Calculated properties

r2SCAN+rVV10 predicts that the reaction C4H9* + H2 → C4H10 + H* at a full inhibitor layer of butanethiol (bound by BuSH → C4H9* + S* + ½ H2; 2.7 per nm²) on bare W(110) (1.48 nm² cell) (remark: this method missed its lab check on layers' densities and losses) has a reaction energy to the adsorbed products, relative to the separated reactants of -0.87 eV, a reaction energy from the separated reactants to the separated products of -0.31 eV and a desorption energy of the gaseous by-product of 0.55 eV. r2SCAN+rVV10//rev-vdW-DF2 gives the splitting of cyclo[CH2CH2CHCHCH2CHCHCH] into cyclo[CH2CHCHCHCH2CHCHCH] and atomic hydrogen on silicon-terminated PtSi(011) (all species adsorbed, axes b < a < c) (remark: not checked against measurements; the surface itself rearranges) a reaction energy for separately adsorbed reactants and products of -0.40 eV. optB88-vdW//rev-vdW-DF2 gives the elementary step CH2C(C)CHO* + O* → CH2C(C)CO* + OH* on Ru(10-15) (remark: not checked against measurements) a reaction energy for separately adsorbed reactants and products of 0.33 eV. HSE06-D3(BJ)//r2SCAN+rVV10 predicts that the reaction O-H* + MoCl5 → O-MoCl4* + HCl at a full inhibitor layer of butyltrihydroxysilane (bound by Si(nBu)(OH)3 + OH* → SiC4H11O3* + H2O; 3.6 per nm²), less one molecule per cell, on amorphous Al2O3 with 7.2×10¹⁴ OH/cm² (1.11 nm² periodic slab model) (remark: not checked against measurements; a product has no bond to the surface, and might desorb; one patch of a glass that a learned potential made; the reference layer relaxed to a lower form; the separated products may be too high; the slab has a lower form) has a reaction energy from the separated reactants to the separated products of -1.65 eV. optB88-vdW//rev-vdW-DF2 gives the surface reaction Al(N(CH3)2)(CH3)(ads) → Al(CH3)(ads) + N(CH3)2(ads) on Al-terminated γ-TiAl(110) (remark: this method puts whole depositions too far uphill) a reaction energy for separately adsorbed reactants and products of 0.21 eV. HSE06-D3(BJ)//r2SCAN+rVV10 gives the reaction SiF4(g) → SiF3* + F* (dissociative adsorption; SiF3 goes to the C atom and F to the Si atom) at an atom of a step's edge and a top atom bonded to it (bare Si and bare C) on otherwise hydrogen-covered (000-1) face of 4H-SiC with bilayer steps (2.62 nm² simulation cell) (remark: not checked against measurements) an E_rxn (product vs. separated reactants) of -3.61 eV. r2SCAN+rVV10//rev-vdW-DF2 gives the reaction (MeCp)* → cyclo[C(CH2)CHCHCHCH]* + H* on Sc/Si-terminated ScSi(010) (axes c < a < b) (remark: not checked against measurements) a reaction energy for separately adsorbed reactants and products of 0.04 eV. RPBE//rev-vdW-DF2 predicts that the reaction AlF* → Al* + F* on Al/Ni-terminated NiAl(110) (remark: this method puts whole depositions too far uphill) has a reaction energy for separately adsorbed reactants and products of 1.43 eV. rev-vdW-DF2 gives the elementary step SiFI2* + * → SiI2* + F* on NbSi2(10-12) with Si termination (remark: not checked against measurements; the surface itself rearranges) a reaction energy for separately adsorbed reactants and products of 0.10 eV. RPBE//r2SCAN+rVV10 gives the reaction Cl* + H* → HCl(g) (recombinative desorption) at the two atoms of one dimer (Si-Cl and Si-H) on otherwise clean Si(001)-2×1 with one P atom replacing the atom at the nearest equivalent top site not bonded to the site (2.36 nm² simulation cell) (remark: not checked against measurements) a net reaction energy to the desorbed, separated products of 2.38 eV. rev-vdW-DF2 gives the F-transfer step from adsorbed Zn(C2H5)2F to the Mo(110) surface, Zn(C2H5)2F* → Zn(C2H5)2* + F* (remark: this method puts whole depositions too far uphill; a bond is so stretched that an adsorbate may be little more than its pieces) a reaction energy for separately adsorbed reactants and products of -0.21 eV. optB88-vdW//r2SCAN+rVV10 predicts that the reaction MoCl5 → MoCl4* + Cl* at a full inhibitor layer of 3-hexyne (bound by hexyne + H* → C6H11*; 2.7 per nm²) on OH-terminated a-MoO3 (4.1 OH/nm²) as a model for molybdenum native oxide (1.46 nm² periodic slab model) (remark: not checked against measurements; a product has no bond to the surface, and might desorb; a surface atom is drawn up, over an unknown barrier; may be too low, as electrons probably enter the slab's coarsely sampled conduction band; one patch of a glass that a learned potential made) has a reaction energy to the adsorbed products, relative to the separated reactants of -1.83 eV.